{"compound": "the aqueous reaction H2O + GeH(OH)3 → H2 + Ge(OH)4", "system": "undissociated molecules at 1 mol/L in pure water, no explicit solvent", "method": "DLPNO-CCSD(T)/CBS//B3LYP-D4 plus ωB97M-V/SMD solvation", "remark": "checked against only a few measurements", "Gibbs energy of reaction at 25 °C [kJ/mol]": -14.0}
{"compound": "amorphous In-Ga-Zn-O (In:Ga:Zn = 2:1:3)", "system": "Zn atom (bonded to 4 O and 1 H; to 4 O without the defect; 2.04 Å from the defect) at an O vacancy holding two H (charge 0; as two H on metals; the missing O was bonded to 1 In and 2 Zn; nearest metals Zn at 2.2 Å, In at 2.2 Å, Zn at 2.4 Å, In at 2.9 Å and Zn at 3.2 Å)", "method": "r²SCAN", "remark": "not checked against measurements; a learned potential made the glass; with the core hole its sign may differ", "initial-state Zn 1s binding-energy shift (relative to its element's mean in the defect-free film) [eV]": -0.12, "initial-state Zn 1s binding-energy shift (relative to the same atom without the defect) [eV]": -0.07}
{"compound": "Ir(111), with a quarter layer of O in fcc hollows (2×2)", "system": "C atom (bonded to H, 2 C and Ru; one of 9 alike) of intact adsorbed RuCp2, coverage 0.98 per nm²", "method": "r²SCAN on r²SCAN+rVV10 geometries", "remark": "partly dissociated, with a bond stretched by over 18%", "Bader charge of C (ground state) [e]": -0.03, "range of the initial-state C 1s shifts over the like atoms (highest less lowest) [eV]": 0.28}
{"compound": "AlN", "system": "point defect N_Al, μ_tot(q = 0) = 0 μB, μ_tot(q = -1) = 1 μB, q = 0 in a metastable atomic configuration", "method": "HISS", "remark": "a lower electronic state was found; such values missed their lab check", "emission width at 0 K (electron capture at charge 0) [eV]": 0.65, "emission width at 0 K (hole capture at charge -1) [eV]": 0.62}
{"compound": "gaseous YMe3", "system": "name: trimethylyttrium", "method": "B2GP-PLYP-D3(BJ)//ωB97X-D3(BJ)", "remark": "not checked against measurements", "vertical ionization energy [eV]": 8.38, "adiabatic ionization energy [eV]": 7.72, "vertical electron affinity [eV]": 0.64, "adiabatic electron affinity [eV]": 0.79, "anion vertical detachment energy [eV]": 0.84}
{"compound": "HNEt2 adsorbed on bare Mo(110)", "system": "not dissociated, surface concentration 0.89E14 cm-2", "method": "r²SCAN+rVV10", "shortest bond from adsorbate N to surface Mo [Å]": 2.33, "largest change in C-N bond length on adsorption [Å]": 0.035, "largest change in C-H bond length on adsorption [Å]": -0.013}
{"compound": "amorphous In-Ga-Zn-O (In:Ga:Zn = 2:1:1)", "system": "O atom (bonded to 2 In and 2 Zn; 2.57 Å from the defect) at an O vacancy holding one H (charge -1; as H on metal; the missing O was bonded to 1 In, 1 Ga and 2 Zn; nearest metals In at 1.8 Å, Zn at 2.0 Å, Zn at 2.3 Å, Ga at 2.7 Å and Ga at 3.5 Å)", "method": "LAK on r²SCAN geometries", "remark": "such values missed their lab check; a learned potential made the glass; it may ionize in a larger cell; metals trap two of the electrons, and in HSE06 such forms are almost never as stable as charge +1", "quadrupole coupling C_Q of ¹⁷O [MHz]": 2.11}
{"compound": "the gas-phase dissociative ionization e⁻ + MoO(NMe2) → MoO⁺ + NMe2 + 2 e⁻", "method": "CCSD(T)//ωB97X-D3(BJ)", "remark": "not checked against measurements; some of this molecule's thresholds have a large triples correction; a ground state's spin is unsure", "thermochemical threshold energy at 0 K [eV]": 11.15}
{"compound": "the reaction cyclo[CCH2CH2CH(O)CHCH2CH2CH]* + O* → cyclo[CCH(O)CH2CH2CCHCH2CH2]* + OH* on Rh(211)", "method": "RPBE//rev-vdW-DF2", "remark": "not checked against measurements", "reaction energy (each species adsorbed separately) [eV]": 0.17}
{"compound": "amorphous In-Ga-Zn-O (In:Ga:Zn = 1:2:1)", "system": "O atom (bonded to 2 In and 1 Ga; 3.08 Å from the defect) at interstitial H (charge -1; as H on metal; nearest metals Ga at 1.6 Å, Ga at 2.4 Å, Ga at 2.7 Å, Ga at 2.8 Å and Zn at 3.4 Å)", "method": "LAK on r²SCAN geometries", "remark": "such values missed their lab check; a learned potential made the glass; usually not the lowest form at this charge", "quadrupole coupling C_Q of ¹⁷O [MHz]": 5.33}
{"compound": "freestanding (110)-oriented cubic fluorite CeO2 (Fm-3m) film 8 cation layers thick", "system": "clean film held at -2% biaxial lattice strain", "method": "r²SCAN+rVV10", "remark": "not checked against measurements", "mean bond length of O bound to 3 cations (at the surface) [Å]": 2.29, "mean Bader charge of O bound to 3 cations (at the surface) [e]": -1.16}
{"compound": "clean α-Al2O3(0001) surface", "system": "Al atom (bonded to 3 C, and to 3 O of the surface) of intact adsorbed AlMe3, surface coverage 0.73 nm⁻²", "method": "r²SCAN ΔSCF on r²SCAN+rVV10 geometries", "remark": "not checked against measurements; at best metastable, as a reacted form is lower", "core-level Al 2p3/2 binding-energy shift (relative to Al bonded to 3 C in gaseous AlMe3) [eV]": 0.54, "initial-state part of the Al 2p3/2 shift (relative to Al bonded to 3 C in gaseous AlMe3) [eV]": 1.94, "final-state (screening) part of the Al 2p3/2 shift (relative to Al bonded to 3 C in gaseous AlMe3) [eV]": -1.40}